polar orthorhombic (Pca21) HfO2 with Ho on 6.25% of the cation sites and compensating vacancies on 1.56% of the O sites, stress-free, one quasi-random Hf30Ho2O63 cell, single domain, axis 1 the long one and 3 along the polarization as counted from fluorite by DFT-HSE06 (remark: not checked against measurements) → e33 -1.21 C/m², e31 -1.63 C/m², e32 -1.34 C/m², e15 -0.27 C/m², e24 0.51 C/m²
wurtzite-structure ZnS with 41.7% of its cation sites occupied by Cd, stress-free, one quasi-random Zn28Cd20S48 cell, single domain by DFT-r2SCAN (remark: not checked against measurements) → e33 0.30 C/m², e31 -0.20 C/m², e15 -0.15 C/m², e31,eff of a substrate-clamped thin film -0.31 C/m²
polar o-ZrO2 co-doped on the cation sublattice with Ge (6.25%) and Ce (6.25%), stress-free, one quasi-random Zr28Ge2Ce2O64 cell, single domain, axis 1 the long one and 3 along the polarization as counted from fluorite by DFT-HSE06 (remark: not checked against measurements; the polar phase is strongly distorted) → e33 -2.35 C/m², e31 -1.99 C/m², e32 -3.07 C/m², e15 -0.88 C/m², e24 1.26 C/m²
polar o-HfO2 co-doped on the cation sublattice with Ba (6.25%) and Ta (12.5%), stress-free, one quasi-random Hf26Ta4Ba2O64 cell, single domain, axis 1 the long one and 3 along the polarization as counted from fluorite by r2SCAN+rVV10 (remark: not checked against measurements) → e33 -1.41 C/m², e31 -2.15 C/m², e32 -1.99 C/m², e15 -0.35 C/m², e24 0.52 C/m²